DFT results

zinc-blende InP, B atom occupying an In lattice site next to the H interstitial, charge 0, spin 1/2, about C3v symmetry, nucleus: P with 4 In at 2.55 to 2.56 Å, 4.02 Å from the atom with the most spin, mean of 3 alike by hybrid DFT (HSE06) (remark: this charge is never the stable one; the isotropic part lacks core polarization) → smallest-magnitude principal value of the ³¹P hyperfine tensor 27.9 MHz, middle principal phosphorus-31 HFC value by magnitude 28.6 MHz, largest-magnitude principal value of the ³¹P hyperfine tensor 52.6 MHz